When tetragonal Ti$_2$TaNi (space group No. 123) is calculated with SOGGA (remark: doubtful: it relaxed to a cell whose proportions differ from the given one's by over 8%), the bulk modulus is 165 GPa.
When monoclinic Pb$_3$Hg$_3$SeS$_5$ (space group No. 8) is calculated with PET-OMAD-S (machine-learned potential), the bulk modulus is 36 GPa.
We ran DFT-PBEsol on rhombohedral Mn$_3$Ga$_4$ (space group No. 166) and found that its bulk modulus is 122 GPa.
We ran MACE-MPA-0 (machine-learned potential) on orthorhombic Ba$_6$Hf$_3$ZrO$_{14}$ (space group No. 38) and found that its bulk modulus is 125 GPa.
In experiments on Se (P3121), the bulk modulus is 8.3 GPa (298 K). We ran DFT-PBEsol on cubic selenium (Se) (space group No. 221) and found that its bulk modulus is 83 GPa.
We ran PET-OMAD-S (machine-learned potential) on rhombohedral In$_2$Al$_3$P$_5$ (space group No. 160) and found that its bulk modulus is 75 GPa.
We ran DFT-PBEsol on tetragonal Ir$_2$Co$_3$ (space group No. 139) and found that its bulk modulus is 279 GPa.
When tetragonal Hf$_2$Ti$_4$In$_2$C (space group No. 139) is calculated with PET-OMAD-S (machine-learned potential) (remark: doubtful: it relaxed to a cell whose proportions differ from the given one's by over 8%), the bulk modulus is 120 GPa.
When monoclinic Si$_4$CGe$_3$ (space group No. 8) is calculated with MACE-MPA-0 (machine-learned potential), the bulk modulus is 80 GPa.
We ran DFT (r2SCAN) on orthorhombic Zr$_3$AlN (space group No. 63) and found that its bulk modulus is 146 GPa.
We ran DFT-PBEsol on orthorhombic BaH$_2$TeO$_2$F$_4$ (space group No. 31) and found that its bulk modulus is 41 GPa.
When tetragonal MoRu$_2$Ni$_2$ (space group No. 107) is calculated with DFT-PBEsol, the bulk modulus is 280 GPa.
We ran MACE-MPA-0 (machine-learned potential) on tetragonal Zr$_2$Ti$_4$CrN$_7$ (space group No. 139) (remark: not the ground state) and found that its bulk modulus is 231 GPa.
When MnAg3Se4 (space group I-42m) is calculated with MACE-MPA-0 (machine-learned potential), the bulk modulus is 49 GPa.
When Rb2CaZn2Se4 (space group C2/m) is calculated with SevenNet-0 (machine-learned potential), the bulk modulus is 22 GPa.
We ran PET-OMAD-S (machine-learned potential) on tetragonal Mg$_3$Y$_2$Sc (space group No. 123) and found that its bulk modulus is 43 GPa.